| compound | symmetry | system | functional | remark | result |
|---|---|---|---|---|---|
| Au_6/Ge(100)-p(2×2), clean, asymmetric dimers | - | unreacted on the surface | HSE06+D3(BJ)//r2SCAN+rVV10 | the same calculation in r2SCAN+rVV10 missed its lab check; rests on an intact structure that is metastable against reacting with the surface | energy of the heaped or upright form less the flat-lying form 0.68 eV |
| zinc-blende aluminum phosphide | F4̄3m | carbon substitutional on phosphorus, -1 charge state, 1 × 10²⁰ defects per cm³, excluding phonon scattering by free carriers | PBEsol (partly with r2SCAN force constants) + T-matrix and Boltzmann transport | the same calculation in r2SCAN missed its lab check on dopants that give free carriers; the defect's scattering is probably a little low | ⟨τ_ph-def⁻¹⟩ at 1 THz (IFC perturbation only) 0.027 ns⁻¹; ⟨τ_ph-def⁻¹⟩ at 1.5 THz (IFC perturbation only) 0.19 ns⁻¹; ⟨τ_ph-def⁻¹⟩ at 2 THz (IFC perturbation only) 0.90 ns⁻¹; ⟨τ_ph-def⁻¹⟩ at 3 THz (IFC perturbation only) 11 ns⁻¹; ⟨τ_ph-def⁻¹⟩ at 4 THz (IFC perturbation only) 57 ns⁻¹; ⟨τ_ph-def⁻¹⟩ at 6 THz (IFC perturbation only) 150 ns⁻¹ |
| splitting of surface-bound Ti(N(CH₃)₂)Cl₂ into TiCl₂ and N(CH₃)₂ adsorbates on the nitrogen/titanium-terminated (100) face of TiN | - | - | RPBE//rev-vdW-DF2 | this method puts whole depositions too far uphill | reaction energy at infinite separation of the adsorbed species 0.69 eV |
| wurtzite Al₀.₇₅Sc₀.₂₅N carrying Ca on the cation sublattice at 4.17% site occupancy and O on the anion sublattice at 4.17% site occupancy | - | cell and ions relaxed to zero stress, single Al₃₄Sc₁₂Ca₂N₄₆O₂ SQS cell | DFT-LDA | not checked against measurements | a 3.229 angstrom; lattice constant c 4.946 angstrom |